Simulation summary

Q: What does PBEsol give for ordered Hg0.25Zn0.75Se0.5Te0.5 in #156?
A: The G_Hill is 20.13 GPa, the Young's modulus E in the Hill approximation is 53.43 GPa, the stiffness matrix element C11 is 76.62 GPa, the stiffness matrix element C12 is 39.05 GPa, the stiffness matrix element C13 is 33.05 GPa and the stiffness matrix element C33 is 102.6 GPa.

Q: What does MACE-MPA-0 (machine-learned potential) give for ZrNbCO in #123?
A: The G_Hill is 90.58 GPa, the Young's modulus E in the Hill approximation is 246.5 GPa, the stiffness matrix element C11 is 429.5 GPa, the stiffness matrix element C12 is 307.8 GPa, the stiffness matrix element C13 is 169.4 GPa and the stiffness matrix element C33 is 510.2 GPa.

Q: What does MACE-MPA-0 (machine-learned potential) give for LaZnSi in #119?
A: The G_Hill is 50.81 GPa, the Young's modulus E in the Hill approximation is 122.6 GPa, the stiffness matrix element C11 is 124.5 GPa, the stiffness matrix element C12 is 49.39 GPa, the stiffness matrix element C13 is 33.43 GPa and the stiffness matrix element C33 is 144.4 GPa.

Q: What does PET-OMAD-S (machine-learned potential) give for Sc3GeTe2 in P-3m1?
A: The G_Hill is 45.33 GPa, the Young's modulus E in the Hill approximation is 111.6 GPa, the stiffness matrix element C11 is 127.5 GPa, the stiffness matrix element C12 is 30.49 GPa, the stiffness matrix element C13 is 49.14 GPa and the stiffness matrix element C33 is 108.4 GPa.

Q: What does PET-OMAD-S (machine-learned potential) give for PdZn7 in #225?
A: The G_Hill is 21.24 GPa, the Young's modulus E in the Hill approximation is 59.67 GPa, the stiffness matrix element C11 is 117.6 GPa, the stiffness matrix element C12 is 97.62 GPa, the stiffness matrix element C44 is 35.05 GPa and the Poisson's ratio (Hill) is 0.405.

Q: What does PET-OMat-S (machine-learned potential) give for AuSnBi in #216?
A: The G_Hill is 10.02 GPa, the Young's modulus E in the Hill approximation is 28.70 GPa, the stiffness matrix element C11 is 90.72 GPa, the stiffness matrix element C12 is 59.51 GPa, the stiffness matrix element C44 is 7.40 GPa and the Poisson's ratio (Hill) is 0.432.

Q: What does r2SCAN give for Ra4Sr2Se3S3 in C2?
A: The G_Hill is 23.75 GPa, the Young's modulus E in the Hill approximation is 59.52 GPa, the maximum zone-centre vibrational frequency of the computational cell is 208.0 1/cm, the mixing enthalpy with respect to Immm Ra2SrS3 and Immm Ra2SrSe3 is 6.363 meV per atom, the Poisson's ratio (Hill) is 0.253 and the isotropic aggregate VP is 3.597 km s⁻¹.

Q: What does PET-MAD-S 1.6 (machine-learned potential) give for Al2SnSe in #122?
A: The G_Hill is 25.51 GPa, the Young's modulus E in the Hill approximation is 65.67 GPa, the stiffness matrix element C11 is 70.97 GPa, the stiffness matrix element C12 is 41.86 GPa, the stiffness matrix element C13 is 39.44 GPa and the stiffness matrix element C33 is 79.97 GPa.

Q: What does PET-OMat-S (machine-learned potential) give for BaZnIn2Ge in #44?
A: The G_Hill is 12.82 GPa, the Young's modulus E in the Hill approximation is 34.47 GPa, the Poisson's ratio (Hill) is 0.345, the isotropic aggregate VP is 2.962 km s⁻¹, the aggregate shear-wave velocity VS is 1.441 km s⁻¹ and the Debye temperature from elastic wave velocities is 160.3 K.

Q: What does PET-OMat-S (machine-learned potential) give for InHgBi2Sb2 in Pm?
A: The G_Hill is 8.84 GPa, the Young's modulus E in the Hill approximation is 23.76 GPa, the Poisson's ratio (Hill) is 0.344, the isotropic aggregate VP is 2.114 km s⁻¹, the aggregate shear-wave velocity VS is 1.031 km s⁻¹ and the Debye temperature from elastic wave velocities is 108.0 K.

Q: What does SevenNet-l3i5 (machine-learned potential) give for Ca2PtO4 in #65?
A: The G_Hill is 48.84 GPa, the Young's modulus E in the Hill approximation is 125.3 GPa, the Poisson's ratio (Hill) is 0.282, the isotropic aggregate VP is 5.450 km s⁻¹, the aggregate shear-wave velocity VS is 3.001 km s⁻¹ and the Debye temperature from elastic wave velocities is 405.2 K.

Task: estimate the MACE-MPA-0 (machine-learned potential) result for CsKSbH in #156.
Answer: G_Hill 6.30 GPa, Young's modulus E in the Hill approximation 16.23 GPa, stiffness matrix element C11 22.70 GPa, stiffness matrix element C12 9.86 GPa, stiffness matrix element C13 6.73 GPa and stiffness matrix element C33 23.63 GPa

Q: What does MACE-MPA-0 (machine-learned potential) give for V5RhZn2 in #115?
A: The G_Hill is 55.12 GPa, the Young's modulus E in the Hill approximation is 146.8 GPa, the stiffness matrix element C11 is 238.2 GPa, the stiffness matrix element C12 is 75.58 GPa, the stiffness matrix element C13 is 105.3 GPa and the stiffness matrix element C33 is 265.2 GPa.

Task: estimate the PET-OMat-S (machine-learned potential) result for SrPt2Al9 in #191.
Answer: G_Hill 38.75 GPa, Young's modulus E in the Hill approximation 100.5 GPa, stiffness matrix element C11 146.3 GPa, stiffness matrix element C12 77.73 GPa, stiffness matrix element C13 46.27 GPa and stiffness matrix element C33 121.5 GPa

Q: What does SevenNet-l3i5 (machine-learned potential) give for ZrGa2Al in #119?
A: The G_Hill is 35.68 GPa, the Young's modulus E in the Hill approximation is 96.58 GPa, the stiffness matrix element C11 is 155.1 GPa, the stiffness matrix element C12 is 125.6 GPa, the stiffness matrix element C13 is 64.83 GPa and the stiffness matrix element C33 is 172.3 GPa.

Task: estimate the MACE-MPA-0 (machine-learned potential) result for YPt5As in #123.
Answer: G_Hill 53.42 GPa, Young's modulus E in the Hill approximation 146.0 GPa, stiffness matrix element C11 239.5 GPa, stiffness matrix element C12 168.0 GPa, stiffness matrix element C13 140.9 GPa and stiffness matrix element C33 258.2 GPa

Q: What does PET-OMat-S+D3(BJ) (machine-learned potential) give for Ba3InN3 in #176?
A: The G_Hill is 29.21 GPa, the Young's modulus E in the Hill approximation is 73.98 GPa, the stiffness matrix element C11 is 95.28 GPa, the stiffness matrix element C12 is 32.97 GPa, the stiffness matrix element C13 is 32.13 GPa and the stiffness matrix element C33 is 90.04 GPa.

Q: What does MACE-MPA-0 (machine-learned potential) give for NiAuTe in #216?
A: The G_Hill is 10.67 GPa, the Young's modulus E in the Hill approximation is 30.75 GPa, the stiffness matrix element C11 is 113.3 GPa, the stiffness matrix element C12 is 73.42 GPa, the stiffness matrix element C44 is 6.83 GPa and the Poisson's ratio (Hill) is 0.441.

Task: estimate the PET-OMAD-S (machine-learned potential) result for In2GaSb3 in #44.
Answer: G_Hill 22.09 GPa, Young's modulus E in the Hill approximation 56.90 GPa, Poisson's ratio (Hill) 0.288, empirically predicted hardness HV 3.336 GPa, isotropic aggregate VP 3.619 km s⁻¹ and aggregate shear-wave velocity VS 1.974 km s⁻¹

Q: What does GAM give for ZrMnCoGe in #216?
A: The G_Hill is 109.9 GPa, the Young's modulus E in the Hill approximation is 273.9 GPa, the stiffness matrix element C11 is 316.6 GPa, the stiffness matrix element C12 is 112.0 GPa, the stiffness matrix element C44 is 115.2 GPa and the Poisson's ratio (Hill) is 0.247.

Task: estimate the PET-OMat-S (machine-learned potential) result for Y3Sb2Se in #164.
Answer: G_Hill 34.46 GPa, Young's modulus E in the Hill approximation 87.26 GPa, stiffness matrix element C11 104.9 GPa, stiffness matrix element C12 33.73 GPa, stiffness matrix element C13 47.69 GPa and stiffness matrix element C33 91.38 GPa

Task: estimate the SevenNet-l3i5 (machine-learned potential) result for CaPdBi2O6 in #146.
Answer: G_Hill 30.00 GPa, Young's modulus E in the Hill approximation 81.36 GPa, stiffness matrix element C11 153.4 GPa, stiffness matrix element C12 104.9 GPa, stiffness matrix element C13 66.71 GPa and stiffness matrix element C33 103.7 GPa

Q: What does PBEsol give for CsIF6 in R-3m?
A: The G_Hill is 2.87 GPa, the Young's modulus E in the Hill approximation is 7.72 GPa, the stiffness matrix element C11 is 14.37 GPa, the stiffness matrix element C12 is 6.42 GPa and the stiffness matrix element C13 is 4.92 GPa.

Q: What does PET-OMat-S (machine-learned potential) give for IrPt2Sn in #123?
A: The G_Hill is 83.92 GPa, the Young's modulus E in the Hill approximation is 222.5 GPa, the stiffness matrix element C11 is 300.5 GPa, the stiffness matrix element C12 is 170.5 GPa, the stiffness matrix element C13 is 167.9 GPa and the stiffness matrix element C33 is 301.2 GPa.

Q: What does SevenNet-0 (machine-learned potential) give for TiNi4Cu in #216?
A: The G_Hill is 58.04 GPa, the Young's modulus E in the Hill approximation is 157.5 GPa, the stiffness matrix element C11 is 230.8 GPa, the stiffness matrix element C12 is 158.7 GPa, the stiffness matrix element C44 is 79.93 GPa and the Poisson's ratio (Hill) is 0.356.

Task: estimate the PET-MAD-S 1.6 (machine-learned potential) result for SrPt3In2 in #191.
Answer: G_Hill 52.31 GPa, Young's modulus E in the Hill approximation 135.7 GPa, stiffness matrix element C11 161.2 GPa, stiffness matrix element C12 62.35 GPa, stiffness matrix element C13 85.48 GPa and stiffness matrix element C33 241.4 GPa

Task: estimate the PBEsol result for ordered In0.5Ga0.25Al0.25Sb in #160.
Answer: G_Hill 23.60 GPa, Young's modulus E in the Hill approximation 60.61 GPa, stiffness matrix element C11 81.18 GPa, stiffness matrix element C12 31.92 GPa, stiffness matrix element C13 26.39 GPa and stiffness matrix element C33 89.12 GPa

Task: estimate the PBEsol result for Cd3HgS2Te2 in P3m1.
Answer: G_Hill 14.07 GPa, Young's modulus E in the Hill approximation 38.45 GPa, stiffness matrix element C11 67.72 GPa, stiffness matrix element C12 40.19 GPa, stiffness matrix element C13 34.27 GPa and stiffness matrix element C33 80.52 GPa

Task: estimate the SevenNet-0 (machine-learned potential) result for MgBeZn2Te4 in #156.
Answer: G_Hill 16.37 GPa, Young's modulus E in the Hill approximation 43.84 GPa, stiffness matrix element C11 68.04 GPa, stiffness matrix element C12 36.63 GPa, stiffness matrix element C13 29.61 GPa and stiffness matrix element C33 80.97 GPa

Q: What does EAM (force field) give for Ti2Al3 in P4/m?
A: The G_Hill is 20.79 GPa, the Young's modulus E in the Hill approximation is 54.92 GPa, the stiffness matrix element C11 is 87.93 GPa, the stiffness matrix element C12 is 45.11 GPa, the stiffness matrix element C13 is 39.45 GPa and the stiffness matrix element C33 is 54.09 GPa.

Task: estimate the SevenNet-l3i5 (machine-learned potential) result for CoNiW2Sb4 in #164 (remark: doubtful: it relaxed to a cell whose proportions differ from the given one's by over 8%).
Answer: G_Hill 18.06 GPa, Young's modulus E in the Hill approximation 51.20 GPa, stiffness matrix element C11 105.6 GPa, stiffness matrix element C12 99.89 GPa, stiffness matrix element C13 118.0 GPa and stiffness matrix element C33 152.9 GPa

Task: estimate the MACE-MPA-0 (machine-learned potential) result for Nb2VMo in #225.
Answer: G_Hill 30.61 GPa, Young's modulus E in the Hill approximation 87.17 GPa, stiffness matrix element C11 330.4 GPa, stiffness matrix element C12 120.8 GPa, stiffness matrix element C44 8.87 GPa and Poisson's ratio (Hill) 0.424